First-principles data

crystal & symmetry & case & method & result \\
\hline
RhCoCaSi2 & #119 & - & r2SCAN & magnetic moment 0.00 μB/atom \\
Al5CuTi2 & #55 & - & r2SCAN & volume 14.9 Å³/atom \\
CuSr2GeSi2 & #69 & - & r²SCAN+rVV10 & formation energy -0.58 eV/atom \\
BiPtSe & P213 & - & r²SCAN, with independent particles & film's extinction coefficient k at 193 nm 2.05; film's refractive index n at 193 nm 1.51; thickness for an optical density of 3 at 193 nm 53 nm \\
InSc2Se & #194 & - & linear response in r²SCAN & electron-phonon coupling λ 0.60 \\
ZnCuAgGeTe4 & #82 & - & r2SCAN & shear modulus 22 GPa; Young's modulus 57 GPa \\
SnZrO3 & #148 & - & HSE06+D3 & volume 16.6 Å³/atom \\
AcHg2O & P21/m & (10-3) surface & r2SCAN & work function 3.00 eV \\